RPA+ on HSE06's orbitals run on TiO2, N migration by the interstitial mechanism, anatase, charge -1 (remark: this method missed its lab check) finished: barrier height for (0 0 1) in-plane migration = 2.04 eV
r2SCAN+rVV10 with HSE06 band edges run on Se₂S (C2), As_{S} finished: number of unpaired electrons (q = 0) = 1, number of unpaired electrons (q = -1) = 0.00